First-principles data

Task: estimate the r²SCAN+rVV10 result for the corundum-type In2O3 (0001) surface.
Answer: γ_surf 1.57 J/m2

Task: estimate the r²SCAN result for the Pd13Ge2 (131) surface in P-1, no. 2.
Answer: γ_surf 1.49 J/m2

Q: What does r²SCAN give for the La2GdSi2 (100) surface in P4/mbm, no. 127?
A: The γ_surf is 1.12 J/m2.

Task: estimate the r²SCAN result for the (31-42) face of Al3O3(PO4) in R3m, no. 160 (remark: may be polar).
Answer: γ_surf 1.92 J/m2

Q: What does r²SCAN+rVV10 give for the TlTeS (1-20) surface in P1, no. 1?
A: The γ_surf is 0.33 J/m2.

Task: estimate the r²SCAN result for the BaAg2F4 (001) surface in I41/a, no. 88.
Answer: γ_surf 0.41 J/m2

Q: What does r²SCAN give for the BaLaF5 (010) surface in C2/c, no. 15?
A: The γ_surf is 0.44 J/m2.

Q: What does r²SCAN give for the (331) surface of In2V2O7 in Fd-3m?
A: The γ_surf is 0.87 J/m2.

Q: What does r²SCAN give for the (0001) surface of Ti4TaOs in P3m1?
A: The γ_surf is 2.14 J/m2.

Q: What does r²SCAN give for the Cu2InGaS4 (001) surface in I-42m, no. 121 (remark: may be polar)?
A: The γ_surf is 1.30 J/m2.

Q: What does r²SCAN give for the Ba3Lu2O6 (001) surface in I4/mmm, no. 139?
A: The γ_surf is 0.70 J/m2.

Task: estimate the r²SCAN result for the orthorhombic Zr3N4 (302) surface (remark: may be polar).
Answer: γ_surf 1.86 J/m2

Task: estimate the r²SCAN result for the Hf2Co21B6 (100) surface in Fm-3m, no. 225.
Answer: γ_surf 2.72 J/m2

Q: What does r²SCAN give for the CaAgPO4 (111) surface in Cmcm, no. 63?
A: The γ_surf is 0.71 J/m2.

Task: estimate the r²SCAN+rVV10 result for the HfTeS (0001) surface in P3m1, no. 156.
Answer: γ_surf 0.16 J/m2

Task: estimate the r²SCAN result for the BiCd4O(BO3)3 (130) surface in Cm, no. 8.
Answer: γ_surf 0.83 J/m2

Q: What does r²SCAN+rVV10 give for the (10-11) surface of Ca(OH)I in P63mc (remark: perhaps lowered by a distortion)?
A: The γ_surf is 0.46 J/m2.

Task: estimate the r²SCAN result for the CaCu2SiTeSe3 (001) surface in Cm, no. 8.
Answer: γ_surf 0.37 J/m2

Q: What does r²SCAN give for the Cu2TeSe3 (001) surface in Cc, no. 9 (remark: may be polar)?
A: The γ_surf is 0.15 J/m2.

Q: What does r²SCAN give for the Ca2Al2O5 (211) surface in Ima2, no. 46?
A: The γ_surf is 1.60 J/m2.

Task: estimate the r²SCAN result for the luzonite-type Ga3AlAs4 (110) surface.
Answer: γ_surf 0.75 J/m2

Task: estimate the r²SCAN result for the (10-12) surface of CrAs in P63/mmc.
Answer: γ_surf 1.21 J/m2

Task: estimate the r²SCAN+rVV10 result for the Cu2MgSnTe4 (001) surface in I-42m, no. 121 (remark: may be polar).
Answer: γ_surf 0.88 J/m2

Q: What does r²SCAN give for the K2ZnO2 (010) surface in Ibam, no. 72?
A: The γ_surf is 0.42 J/m2.

Q: What does r²SCAN give for the (210) surface of Ba5Bi2O2 in P4/mmm?
A: The γ_surf is 0.49 J/m2.

Q: What does r²SCAN give for the TiSn3O8 (011) surface in Immm, no. 71?
A: The γ_surf is 1.31 J/m2.

Q: What does r²SCAN give for the (10-10) surface of Ta2N in P-31m?
A: The γ_surf is 3.00 J/m2.

Task: estimate the r²SCAN result for the Sc4V2O9 (0001) surface in P-3c1, no. 165.
Answer: γ_surf 1.45 J/m2

Task: estimate the r²SCAN+rVV10 result for the (100) surface of K3SbS4 in I-43m.
Answer: γ_surf 0.36 J/m2

Q: What does r²SCAN give for the (105) surface of ThCr2Si2-type SrPd2Sb2 in I4/mmm?
A: The γ_surf is 0.59 J/m2.

Q: What does r²SCAN give for the Fe8In2Si (51-1) surface in C2/m, no. 12?
A: The γ_surf is 1.65 J/m2.

Task: estimate the r²SCAN result for the Tl2Se (0001) surface in P-3m1, no. 164.
Answer: γ_surf 0.09 J/m2